| Crystal | Case | Functional | Remark | Result |
|---|---|---|---|---|
| amorphous SiO$_2$ surface with an OH density of 4.1 nm⁻² | reaction O-H* + Hf(MeCp)2Me(OMe) → O-Hf(MeCp)2(OMe)* + CH4 (Hf(MeCp)2Me(OMe) = methoxo(methyl)bis(methylcyclopentadienyl)hafnium) at a full inhibitor layer of acetic acid (bound by AcOH + OH* → C2H3O2* + H2O; 3.4 per nm²), A = 1.45 nm², P = 10 Pa | transition-state theory on ωB97M-V//r2SCAN+rVV10 | not checked against measurements; one patch of a glass that a learned potential made; the slab has a lower form; with estimated vibrations | Arrhenius activation energy referenced to the adsorbed state at 250 °C 1.75 eV; common logarithm of the forward reaction rate coefficient (per second, from the adsorbed state) at 250 °C -5.4; decadic logarithm of the reaction probability per incident molecule at 250 °C -15.8 |
| bare Co(0001) | reaction [C2H5O]* + MoO2Cl2 → Cl* + [C2H5O]MoO2Cl* at a full inhibitor layer of ethanol (bound by EtOH → C2H5O* + ½ H2; 5.4 per nm²), less one molecule per cell,, 1.47 nm² cell, gas at 10 Pa | transition-state theory on optB88-vdW//r2SCAN+rVV10 | not checked against measurements; a lower path may exist; from a constrained structure, not a true saddle; the reference layer relaxed to a lower form; the top may be a constrained point on the way into the layer; with estimated vibrations | Arrhenius activation energy referenced to the adsorbed state at 400 °C 1.66 eV; common logarithm of the forward reaction rate coefficient (per second, from the adsorbed state) at 400 °C 1.2; log10 of the reverse rate constant in s⁻¹ at 400 °C -2.6; decadic logarithm of the reaction probability per incident molecule at 400 °C -1.7 |